DFT results

Calculations on Ru<sub>6</sub>Sc<sub>2</sub>B [Fm-3m, #225] with r2SCAN yield a mean nearest-neighbour (NN) spacing of 2.269 angstrom, a cell length a of 7.997 angstrom and a mean first-shell distance at the Ru site of 2.108 angstrom. With PBEsol, we obtain for Al<sub>6</sub>Ni<sub>4</sub>RuIr [I4mm, #107] a V/N of 12.3 Å³ per atom. Calculations on HgCd3Se2Te2 [R3m] with PET-OMAD-S (machine-learned potential) yield a formation enthalpy of -0.38 eV/atom. With r2SCAN, we obtain for HfTiGe2O8 [Imm2] (+1.5% biaxial strain in the (001) plane) a V/N of 10.6 Å³ per atom. Calculations on Fe<sub>11</sub>Si<sub>5</sub> [Pm-3m, #221] with LDA yield a mean density of states in a window of roughly ±0.4 eV centred on E<sub>F</sub> of 0.881 states/eV per atom, a spin polarisation in the vicinity of the Fermi level of 27.09 % and a maximum site-projected spin moment of 2.446 μB. With HSE12s, we obtain for A7 phosphorus (-1% (0001) biaxial strain) a mean density of states in a window of roughly ±0.2 eV centred on E<sub>F</sub> of 0.140 states/eV per atom. Calculations on ordered AlP<sub>0.5</sub>Sb<sub>0.5</sub> [I-42d, #122] with PBEsol (remark: doubtful) yield an electron effective mass m* of 0.32 m₀. With LDA, we obtain for Ga<sub>2</sub>Pt<sub>4</sub>FeMn [P4/mmm, #123] a mean density of states in a window of roughly ±0.2 eV centred on E<sub>F</sub> of 0.721 states/eV per atom, a spin polarisation in the vicinity of the Fermi level of -68.80 %, a Hill shear modulus of 73.69 GPa, a Hill-averaged Young's modulus of 199.7 GPa, a C<sub>11</sub> of 296.1 GPa and a C<sub>12</sub> of 211.9 GPa. Calculations on Y<sub>2</sub>OS<sub>2</sub> [P4/nmm, #129] (with the lattice vectors of Bi<sub>2</sub>OS<sub>2</sub>) with r2SCAN+D3(BJ) yield an electron effective mass m* of 0.41 m₀. With SG4, we obtain for AlCu<sub>3</sub>Ni [I4mm, #107] (2.5 GPa) a mean density of states in a window of roughly ±0.2 eV centred on E<sub>F</sub> of 0.433 states/eV per atom. Calculations on La<sub>2</sub>LuYO<sub>6</sub> [P-3m1, #164] with SCAN yield a formation enthalpy of -3.58 eV/atom. Calculations on epsilon1-copper germanide with PBEsol yield a mean density of states in a window of roughly ±0.4 eV centred on E<sub>F</sub> of 0.270 states/eV per atom.